First-principles data

cleavage of the Ti-O bond in Ti(OH)3-OSi(OH)3 (a model cluster for Ti silicate) by aqueous H3PO4, 3 extra explicit H2O, [etchant] = 1 M, incoming ligand coordinates to the metal first
functional: PBE0-D3(BJ)/SMD//B3LYP-D4
remark: this method missed its lab check; includes the metal's uptake of water; the metal may hold too few waters; forms with a further bridge, which can be much lower, were left out
Gibbs energy of the third intermediate relative to the separated reactants (with the bond whole and a new group other than water on the metal, 25 °C): -5.8 kJ/mol
Gibbs energy of the fourth transition state relative to the separated reactants (Ti-O breaks, 25 °C): 7.6 kJ/mol
Gibbs energy of the product complex relative to the separated reactants (25 °C): -14.1 kJ/mol

the aqueous cleavage of the Ti-O bond of Ti(OH)2F-OTi(OH)3 (a cluster model of TiO2) by H2O2 (keeping its O-O bond), 3 further explicit waters, etchant at 1 mol/L, a path on which the metal first binds the new group
functional: r2SCAN-D4/SMD//B3LYP-D4
remark: this method missed its lab check; includes the metal's uptake of water; the metal may hold too few waters; forms with a further bridge, which can be much lower, were left out
Gibbs energy of the third intermediate relative to the separated reactants (with the bond whole and a new group other than water on the metal, 25 °C): -56.3 kJ/mol
Gibbs energy of the fourth transition state relative to the separated reactants (Ti-O breaks, 25 °C): -26.9 kJ/mol
Gibbs energy of the product complex relative to the separated reactants (25 °C): -33.3 kJ/mol